r2SCAN predicts that a thin film exposing the (100) face of Ir2Ti2Y (ca. 8 Å thick, in the ordered crystal's own setting, outermost Ir sites occupied by Pt) (remark: doubtful) has a work function of 3.76 eV. optB88-vdW gives a neutral Sr vacancy in SrNbO3 (R-3c) (40-atom cell, from the pure elements) (remark: doubtful: it includes the strain energy of another functional's geometry) a defect formation energy of 2.32 eV. SOGGA predicts that orthorhombic AlCo8Nb2Ti (Fmm2) (remark: doubtful: it includes the strain energy of another functional's geometry) has an energy of formation of -0.29 eV/atom. PBEsol gives the (11-20) surface plane of rhombohedral Ag3Al2Cu2 (R3m) (5.6 Å thin film) (remark: doubtful) a density of states within about 0.2 eV of the Fermi level of 0.324 states/eV per atom.